First-principles data

DD-PBE0 on HSE06 geometries gives the (N_{O} + Na_{Zn}) complex in ZnO (defect charge -1, electron spin 1/2, point symmetry close to C_3v) an integrated spin density summed over all N sites of 0.85 electrons, an integrated spin density summed over all Na sites of 0.04 electrons, an integrated spin density summed over all O sites of 0.08 electrons and an integrated spin density summed over all Zn sites of 0.04 electrons.
r²SCAN on HSE06 geometries gives the (N_{O} + Na_{i}) complex in low quartz (SiO2) (q = +1, S = 1/2, approximately C1 symmetry) an integrated spin density summed over all N sites of 0.86 electrons, an integrated spin density summed over all Na sites of 0.00 electrons, an integrated spin density summed over all O sites of 0.14 electrons and an integrated spin density summed over all Si sites of 0.00 electrons.
PBEsol on HSE06 geometries predicts that a N_{O} center in zircon-type ZrSiO4 (q = +2, S = 1/2, approximately C1 symmetry) (remark: a lower, rearranged state exists) has an integrated spin density summed over all N sites of 0.70 electrons, an integrated spin density summed over all O sites of 0.29 electrons, an integrated spin density summed over all Si sites of 0.01 electrons and an integrated spin density summed over all Zr sites of 0.00 electrons.
HSE06 hybrid DFT gives a Rh_{i} center in beta-Si3N4 (q = 0, S = 1/2, approximately C1 symmetry) an integrated spin density summed over all N sites of 0.13 electrons, an integrated spin density summed over all Rh sites of 0.88 electrons and an integrated spin density summed over all Si sites of -0.01 electrons.